According to PBEsol, the band of the bend of NH bonded to three Al (10 modes per cell) on AlN(10-10) passivated with one OH group on every outermost Al and one H atom on every outermost N (0.9 nm² per periodic cell) (remark: not checked against measurements; rough, from few k-points) has an infrared intensity per cell, sum of the two in-plane polarizations of 2700 km/mol.
According to PBEsol, the band of the O-H stretch of hydrogen-bonded OH bonded to Si (2 modes per cell) at the reacting site before the step Hf-O-H* + HfCl4 → Hf-O-HfCl3* + HCl (earlier: HfCl4 binds at O-H and loses Cl as HCl, then H2O replaces the grafted group's Cl with OH, releasing HCl (three times)) on α-cristobalite SiO2(101) surface with 4.9 single silanol groups per nm² (1.6 nm² per periodic cell) (remark: not checked against measurements; rough, from few k-points) has an infrared intensity per cell, sum of the two in-plane polarizations of 3500 km/mol.
At the r²SCAN+rVV10 level, the band of the rock of CH2 bonded to C and Si (mixed with the rock of CH3 bonded to C; the higher in wavenumber of 2 such; one mode per cell) at the reacting site after the step N-H* + Si(nPr)Cl3 → N-Si(nPr)Cl2* + HCl on (0001) surface of β-Si3N4 bearing 6.0 NH2 and 6.0 NH per square nanometer (1.5 nm² per periodic cell) (remark: not checked against measurements; the product may have lower forms) shows an out-of-plane IR intensity per cell of 0.1 km/mol.
At the PBEsol level, the band of the antisymmetric Si-H stretch of SiH3 bonded to Si (2 modes per cell) at the reacting site after the step SiH4(g) → SiH3* + H* (at an adatom and the nearest rest atom (bare Si and bare Si)) on clean Si(111)-2×2 with adatoms (1.5 nm² per periodic cell) (remark: not checked against measurements; the product may have lower forms) shows an out-of-plane IR intensity per cell of 0.2 km/mol.
According to rev-vdW-DF2, the band of the Ga-F stretch of F bonded to Ga (6 modes per cell) on GaN(10-10), with one F on each top Ga and one H on each top N (1.0 nm² per periodic cell) (remark: not checked against measurements) has an out-of-plane IR intensity per cell of 110 km/mol.
At the PBEsol level, the band of the antisymmetric Hf-O stretch of O bonded to four Hf (mixed with the skeletal bend at Hf bonded to two Cl and three O; skeletal bend at Hf bonded to six O; one mode per cell) at the reacting site before the step (O)2HfCl2* + H2O → (O)2HfCl(OH)* + HCl (earlier: HfCl4 binds at O-H and loses Cl as HCl, then the grafted group loses Cl as HCl to another O-H) on hydroxylated monoclinic HfO2(-111), with 2.3 terminal OH and 2.3 bridging OH per nm² (1.3 nm² cell) (remark: not checked against measurements; less sure, as it couples to atoms that were held) shows an out-of-plane IR intensity per cell of 1.0 km/mol.
According to PBEsol, the band of the antisymmetric deformation of CH3 bonded to N (the lower in wavenumber of 2 such; 3 modes per cell) at the reacting site after the step Ge-H* + Hf(NEtMe)4 → Ge-Hf(NEtMe)3* + HNEtMe on H-terminated Ge(100)-(2×1) (one H per dimer atom) (1.3 nm² per periodic cell) (remark: not checked against measurements; the product may have lower forms) has an out-of-plane IR intensity per cell of 14 km/mol.